| Compound | Space group | System | Method | Result |
|---|---|---|---|---|
| monoclinic Ag₄SiGeTe₆ | Cm | - | r²SCAN | min. optical phonon freq. at Γ (imag. as negative) 21.40 1/cm |
| monoclinic NbTaZr₂O₈F₂ | P2 | - | PBEsol | shear sound speed (polycrystalline) 3.493 km s⁻¹; θ_D^el 492.5 K |
| orthorhombic Sn₂LaKO₆ | Imm2 | - | r2SCAN+D3(BJ) | ΔH_f -2.40 eV per atom |
| hexagonal NiBaSe₃ | P6₃/mmc | - | PET-OMAD-S (machine-learned potential) | min. optical phonon freq. at Γ (imag. as negative) 35.99 1/cm |
| CN6O | Pnma | at 2 GPa | rVV10 | calculated direct gap E_g,dir 3.347 eV |
| Mg2Rh3In | Cmmm | - | HSE06 | min. optical phonon freq. at Γ (imag. as negative) 90.74 1/cm |
| orthorhombic Mn₃V₆Ti₂Hf | Immm | -3.6% biaxial strain in the (001) plane | HSE06 | D(E) averaged from about 0.4 eV below to about 0.4 eV above E_F 0.639 states/eV per atom; strain energy 45.15 meV/atom; mean in-plane stress σ_∥ (positive = tensile) -15.45 GPa |
| Cd4Br3Cl5 | Pm | - | r2SCAN+D4 | average electron effective mass 0.35 m_0 |
| BaLa2S4 | Fd-3m | - | MACE-MPA-0+D3(BJ) (machine-learned potential) | ΔH_f -2.19 eV per atom |
| rhombohedral Al₄InP₃As₂ | R3m | at 1.5 GPa | PBEsol | volume 21.9 Å³/atom |
| tetragonal Pd₂LaBa | P4/mmm | - | r²SCAN | D(E) averaged from about 0.2 eV below to about 0.2 eV above E_F 0.527 states/eV per atom; average Fermi velocity 4.904 10⁵ m/s; free-carrier plasma energy averaged over all directions 4.164 eV; ab-plane unscreened plasma frequency 4.482 eV; c-axis unscreened plasma energy 3.443 eV; ⟨ρλ⟩ (orientational average) 16.79 10⁻¹⁶ Ω m² |
| trigonal SnZr₂S₂Se₄ | P3m1 | -2.4% uniaxial strain along [11-20] | r2SCAN+D3(BJ) | strain energy 5.429 meV/atom; σ_uniaxial (tensile > 0) -2.993 GPa |